DFT results

With BEEF-vdW, we obtain for a scandium atom occupying a zirconium lattice site (Sc_Zr) in cubic BiGaZr6 (Pm-3) (1-in-24 replacement) a density of states within about 0.4 eV of the Fermi energy of 1.229 states/eV per atom.
Calculations on tetragonal Fe8Si (I4/mmm) with vdW-DF-cx yield a magnetic moment per atom of 0.2 Bohr magnetons per atom.
With HISS, we obtain for the (010) monoclinic Ba2Bi2In2P surface (C2/m) (10.8 Å slab) a work function φ of 3.6 eV.
Calculations on the (10-10) hexagonal InLa6Sn2 surface (P-62m) (22.6 Å slab) with r²SCAN+D3(BJ)-ATM yield a calculated band gap of 0.0 eV.
Calculations on the (100) tetragonal Po3Ra surface (P4/mbm) (16.5 Å slab) with HSE06 hybrid DFT yield an IP of 5.1 eV.
With HSE06 hybrid DFT, we obtain for the (110) cubic FeMgPtRh surface (F-43m) (8.6 Å slab) a density of states within about 0.2 eV of the Fermi energy of 0.308 states/eV per atom, a spin polarization near E_F of -44.82 % and a maximum site-projected spin moment of 3.702 μ_B.
Calculations on tetragonal Al3CuPt4Sr2 (P-4m2) with OFR2 yield a density of states within about 0.4 eV of the Fermi energy of 0.447 states/eV per atom.
With DFT (PBEsol), we obtain for monoclinic La2MgY (C2/m) (remark: doubtful: it relaxed to a cell whose proportions differ from the given one's by over 8%) a calculated band gap of 0.0 eV.
Calculations on Ti substituting for Nb (14-fold site) in Nb3GaC (Cmcm) (1 in 18) with optPBE-vdW yield a density of states within about 0.4 eV of the Fermi energy of 0.472 states/eV per atom.
Calculations on the (010) orthorhombic Ga4PdPtSc2 surface (Amm2) (10.6 Å slab) with DFT (PBEsol) yield a density of states within about 0.2 eV of the Fermi energy of 0.570 states/eV per atom.
With optB88-vdW, we obtain for cubic magnesium plumbide (Fm-3m) a density of states within about 0.4 eV of the Fermi energy of 0.162 states/eV per atom.
With PBEsol+SOC, we obtain for FeCo5Al6 (Cmmm) a density of states within about 0.4 eV of the Fermi energy of 0.433 states/eV per atom.
Calculations on a neutral mercury vacancy defect (Vac_Hg) (next to 2 S and 2 Se) in orthorhombic Hg3SSeTe (Imm2) (supercell of 30 atoms) with r2SCAN meta-GGA yield a mean radial displacement of the defect's first coordination shell (positive outward) of -0.149 angstrom and a maximum host-atom displacement of 0.267 angstrom.
With DFT (PBEsol), we obtain for a lead atom occupying an indium lattice site (Pb_In) (next to 1 As and 3 P) in trigonal As5Ga4In2P (P3m1) (dopant: Pb, 25%) (remark: doubtful) a net magnetic moment of the simulation cell (spin only) of 0.222 μ_B and a maximum site-projected spin moment of 0.048 μ_B.
With r²SCAN+rVV10, we obtain for Cu3Sn (I4/mmm) a density of states within about 0.4 eV of the Fermi energy of 0.250 states/eV per atom.
Calculations on the (110) surface of Y3AlN (Cmcm) (13.6 Å film) with HSEsol yield a work function φ of 2.8 eV.
With HSE06 hybrid DFT, we obtain for a fluorine atom occupying an oxygen lattice site (F_O) (site 1 of 4) in triclinic potassium plumbite (P-1) (1-in-16 replacement) a substitution energy of -1.3 eV.
Calculations on the (110) tetragonal AlCoY2 surface (P4/mmm) (9.6 Å slab) with PBEsol+DMFT yield a largest persistent d-electron local moment in the paramagnet of 0.730 μ_B, a max. instantaneous d moment of 1.589 μ_B and a ratio of the quasiparticle effective mass to the band mass of 1.642.
Calculations on a chlorine atom occupying a bromine lattice site (Cl_Br) (2-fold site) in rhombohedral potassium tribromide (R-3m) (1-in-24 replacement) with r2SCAN meta-GGA yield an a of 5.291 angstrom, a lattice constant c of 23.24 angstrom, an avg. dopant–NN distance (2 neighbors) of 2.449 angstrom and a relative change in volume per atom of -0.311 %.
Calculations on a neutral hydrogen vacancy defect (Vac_H) (14-fold site) in hexagonal Br2H12Sr7 (P-6) (supercell size: 63 atoms, reference: pure elements) with r²SCAN+D3(BJ)-ATM yield an E_form of 1.3 eV.
With HSE06 hybrid DFT, we obtain for an yttrium atom occupying a lanthanum lattice site (Y_La) (11-fold site) in monoclinic CoGe2La2 (C2/m) (1-in-12 replacement) a density of states within about 0.4 eV of the Fermi energy of 0.460 states/eV per atom.
With HISS+SOC, we obtain for Pb4SnSe5 (C2/m) (remark: doubtful: the gap is so narrow that the bands may be crossed or inverted) a calculated band gap of 0.1 eV.
With HSE06 hybrid DFT, we obtain for the (001) orthorhombic BiLi9Sb2 surface (Immm) (13.9 Å slab) an EA of 2.7 eV.
Calculations on a neutral Ar interstitial in CaMnF6 (P312) (24-atom cell) with LDA+U yield a net magnetic moment of the simulation cell (spin only) of 9 μ_B and a maximum site-projected spin moment of 2.875 μ_B.